Simulation summary

DFT-r2SCAN predicts that GaPt₁₂Y₃ [P4/mmm, No. 123] has a reflectivity (450 nm) of 65 %, a reflectivity (550 nm) of 56 %, a reflectivity (633 nm) of 51 % and a reflectivity (650 nm) of 50 %.
DFT-r2SCAN predicts that Sn₂AuPtSr [P4/nmm, No. 129] has a reflectivity (450 nm) of 55 %, a reflectivity (550 nm) of 62 %, a reflectivity (633 nm) of 64 % and a reflectivity (650 nm) of 63 %.
DFT-r2SCAN gives Zr₃SiC [Cmcm, No. 63] a reflectivity (450 nm) of 44 %, a reflectivity (550 nm) of 45 %, a reflectivity (633 nm) of 44 % and a reflectivity (650 nm) of 44 %.
DFT-r2SCAN gives BaRh2GeAs [I4mm] a reflectivity (450 nm) of 38 %, a reflectivity (550 nm) of 42 %, a reflectivity (633 nm) of 49 % and a reflectivity (650 nm) of 49 %.
DFT-r2SCAN gives Ni₈As₂P [C2/m, No. 12] a reflectivity (450 nm) of 45 %, a reflectivity (550 nm) of 52 %, a reflectivity (633 nm) of 58 % and a reflectivity (650 nm) of 58 %.
DFT-r2SCAN gives Al₂Mo [Cmcm, No. 63] a reflectivity (450 nm) of 50 %, a reflectivity (550 nm) of 46 %, a reflectivity (633 nm) of 43 % and a reflectivity (650 nm) of 43 %.
DFT-r2SCAN gives Cu₅As [Cmme, No. 67] a reflectivity (450 nm) of 61 %, a reflectivity (550 nm) of 66 %, a reflectivity (633 nm) of 69 % and a reflectivity (650 nm) of 70 %.
DFT-r2SCAN gives InAu₂La [P6₃/mmc, No. 194] a reflectivity (450 nm) of 40 %, a reflectivity (550 nm) of 49 %, a reflectivity (633 nm) of 54 % and a reflectivity (650 nm) of 53 %.
DFT-r2SCAN predicts that Pt₃La₃Ca [R-3, No. 148] has a reflectivity (450 nm) of 37 %, a reflectivity (550 nm) of 35 %, a reflectivity (633 nm) of 48 % and a reflectivity (650 nm) of 49 %.
r2SCAN+rVV10 predicts that Zr₂PSe₂ [R-3m, No. 166] has a reflectivity (450 nm) of 35 %, a reflectivity (550 nm) of 31 %, a reflectivity (633 nm) of 35 % and a reflectivity (650 nm) of 35 %.
DFT-r2SCAN predicts that Al₄Pt₂V [R-3m, No. 166] has a reflectivity (450 nm) of 39 %, a reflectivity (550 nm) of 40 %, a reflectivity (633 nm) of 37 % and a reflectivity (650 nm) of 38 %.
DFT-r2SCAN gives Pt₇Ca₂BaB₂ [R-3m, No. 166] a reflectivity (450 nm) of 49 %, a reflectivity (550 nm) of 55 %, a reflectivity (633 nm) of 60 % and a reflectivity (650 nm) of 61 %.
DFT-r2SCAN gives Ca2IrZnN [P4/mmm] a reflectivity (450 nm) of 51 %, a reflectivity (550 nm) of 51 %, a reflectivity (633 nm) of 50 % and a reflectivity (650 nm) of 50 %.
DFT-r2SCAN gives Pt₂PdMn [P4/mmm, No. 123] a reflectivity (450 nm) of 63 %, a reflectivity (550 nm) of 59 %, a reflectivity (633 nm) of 59 % and a reflectivity (650 nm) of 60 %.
DFT-r2SCAN gives AuPtMg₂Sr [I4mm, No. 107] a reflectivity (450 nm) of 48 %, a reflectivity (550 nm) of 67 %, a reflectivity (633 nm) of 65 % and a reflectivity (650 nm) of 63 %.
DFT-r2SCAN gives CuIn4 [I4/mmm] a reflectivity (450 nm) of 84 %, a reflectivity (550 nm) of 85 %, a reflectivity (633 nm) of 83 % and a reflectivity (650 nm) of 83 %.